At the DFT-HSE06 level, defect complex of an oxygen vacancy and an added hydrogen atom near the a-HfO₂/a-Al₂O₃ heterointerface (distance from interface 1 into the amorphous HfO₂: 0.9 Å) (remark: one site in one model; this method missed its lab check) shows an isotropic 177Hf hyperfine parameter at the most spin-polarized atom in charge state 0 of 37.1 MHz.
According to HSE06 on r²SCAN geometries, a Zn atom (bonded to 4 O at 1.94 to 2.05 Å) in a-GaZnO (Ga:Zn = 1:2) (undefected host, quenched structure no. 6) (remark: such values missed their lab check; a learned potential made the glass) has a ⁶⁷Zn quadrupole coupling constant (C_Q) of 20.5 MHz.
At the r²SCAN+rVV10 level, a CuInP2S6-type monolayer of CuGaP2S6 at the transition state of uniform polarization reversal (polar form with dipole up, applied vertical field D/ε0, positive upward, atoms fixed) (remark: not checked against measurements) shows an energy relative to its polar form at -2 V/nm of 201.52 meV per 10-atom cell, an energy relative to its polar form at -1 V/nm of 209.36 meV per 10-atom cell, an energy relative to its polar form at -0.4 V/nm of 214.14 meV per 10-atom cell, an energy relative to its polar form at 0 V/nm of 217.36 meV per 10-atom cell, an energy relative to its polar form at 0.4 V/nm of 220.60 meV per 10-atom cell and an energy relative to its polar form at 1 V/nm of 225.50 meV per 10-atom cell.
At the DFT-PBEsol level, Mo (bcc) sigma-5 (310)[001] symmetric tilt boundary containing Cr (one segregated atom for every 0.78 nm² of boundary) (remark: only its sign in r2SCAN was checked against measurements) shows a Rice-Wang change in cleavage work per impurity atom (negative when embrittling), impurity at its minimum-energy site on either cleaved surface of 0.09 eV.
According to optB88-vdW//rev-vdW-DF2, RuOF₄* on Zn-precovered Ru(0001), 15.7 Zn nm⁻² (lateral cell area: 1.02 nm²) (remark: the same calculation in rev-vdW-DF2 missed its lab check on clean surfaces; an adsorbed state may be short-lived) has an E_ads (negative if bound) of -3.05 eV.
According to DFT-HSE06, a Si vacancy near the interface of SiO2 on Si(111) (1.9 Å into the Si from interface 1, at a site bonded to 4 Si) (remark: one site in one model; this method missed its lab check) has an isotropic 29Si hyperfine parameter at the most spin-polarized atom in charge state +1 of -298.2 MHz.
According to LDA on PBEsol geometries, randomly placed Nb atoms on Cu sites in Cu (copper) [Fm3̄m] (5.8 defects per 100 lattice sites) has a Fermi-level DOS per atom of 0.41 states/(eV atom).
According to r²SCAN with HSE06 band edges, La incorporated on the Mg sublattice in MgZnO₂ [Pmc2₁] (alloy with ordered site occupancies) (remark: a further charge may be stable; this method missed its lab check) has a maximum stable charge state of 1 e and a lowest stable charge state q of 0.00 e.
At the LC-ωPBE-D3(BJ)/SMD//B3LYP-D4 level, the oxidation of the Si-Si bond in the silicon cluster model Si(SiH₃)₂(OH)-SiH₃ by H₂O₂ in aqueous solution (microsolvated by 4 additional H2O, c(etchant) = 1 mol/L, oxidation in multiple steps) (remark: this method missed its lab check; in ωB97M-V/SMD it lies below a neighboring minimum, so is no barrier from that side) shows a Gibbs free energy of the first transition state (Si-O bond formation and H transfer) relative to the separated reactants at 25 °C of 78.5 kJ/mol.
According to DD-r²SCAN, a defect pair of a substitutional Bi impurity and a substitutional S impurity in diamond-cubic germanium (lowest-energy configuration for each charge state) has a lowest eigenvalue of the elastic dipole tensor in charge state -1, with the Fermi level at the VBM (positive for lattice expansion) of 2.6 eV, a middle eigenvalue of the elastic dipole tensor, charge state -1, EF at the valence band maximum (positive for lattice expansion) of 5.5 eV and a largest principal value of the elastic dipole tensor in charge state -1 with the Fermi level at the VBM (positive for lattice expansion) of 14.4 eV.
According to HSE06 ΔSCF, an In atom (bonded to 5 O at 2.07 to 2.43 Å; 2.5 Å from the defect's centre; 3.1 Å into the amorphous In2O3 from the interface) at an O vacancy (charge +2; 1.3 Å into the amorphous In2O3 from the interface) in a stack of HfO₂ on In₂O₃ (both amorphous) (remark: atoms' shifts narrowly missed their lab check; one small model of the interface; includes a wider rearrangement of the stack) has an In 3d CLS vs. mean BE inside defect-free a-In₂O₃ of 0.58 eV.
At the r²SCAN ΔSCF on r²SCAN+rVV10 geometries level, an Al atom (in C4H10AlO4; bonded to 2 O, and to 3 O of the surface) of the adsorbed product of the step O-AlMe(OiPr)* + O3 → O-Al(OiPr)(OOOMe)* (earlier: AlMe2(OiPr) monomer binds at O-H and loses Me as CH4) on hydroxylated α-Al₂O₃(0001) termination with 15.3 μ-OH/nm² (coverage = 0.73/nm2) (remark: its lab check passed, but had no case like this; its calibration, in a metal, may not carry over; the product may have lower forms) shows an EB(Al 2p3/2) (adsorbate-free surface E_vac = 0, calibrated to one experimental line) of 77.85 eV.
According to optB86b-vdW on r²SCAN geometries, K incorporated on the Ru sublattice in Ru₂Al₃ [I4/mmm] (element-rich limits at μi = μi(pure element) or where a vacancy formation energy reaches zero, other compounds neglected) (remark: not checked against measurements; may not be converged with the cell's size) has a solution energy of K under Ru-rich conditions, relative to bulk K of 6.25 eV and a solution energy of K under Al-rich conditions, relative to bulk K of 4.58 eV.
According to r²SCAN+rVV10 on rescaled r²SCAN geometries, O trapped at a vacancy of C in Mo₂C (dimolybdenum carbide) [Pbcn] (remark: not checked against measurements; the lowest interstitial has a host atom off its site, which may take a high barrier to reach; in the undisturbed crystal it would dissolve less, bind to vacancies more strongly and perhaps move faster) has a log10 of the vacancy concentration per host atom required to trap 50% of the O at 100 °C of -19.3, a log10 of the vacancy concentration per host atom required to trap 50% of the O at 400 °C of -10.9 and a log10 of the vacancy concentration per host atom required to trap 50% of the O at 800 °C of -6.9.
At the HSE06-D3(BJ)//r²SCAN+rVV10 level, the reaction O-Sb(NMe2)2* + H2O → O-Sb(NMe2)(OH)* + HNMe2 (co-reactant's ligand exchange; following O-H* + Sb(NMe2)3 → O-Sb(NMe2)2* + HNMe2; the grafted Sb is bonded to one O of the surface) on α-cristobalite SiO2(101) with 4.9 single silanols per nm² (1.63 nm² cell) (remark: not checked against measurements; other bonds change too) shows an E(separated products) − E(separated reactants) of -0.26 eV, a reaction energy excluding product desorption (separated reactants to adsorbed products) of -0.56 eV and a desorption energy of the gas-phase product of 0.30 eV.
According to r²SCAN+rVV10, fluorinated anatase TiO₂(101) (5.2 nm⁻² terminal F, 5.2 nm⁻² bridging F) after O→F exchange of 5.2 O nm⁻², 2 F per O (A = 1.16 nm² per surface cell) (remark: a rebuilt layer, which a real surface needn't reach; from a provisional projection) has a bond-averaged F-Ti ICOHP for added F atoms with Ti coordination number 2 of -3.21 eV and a mean F-Ti bond order (ICOBI) for added F bonded to 2 Ti of 0.39.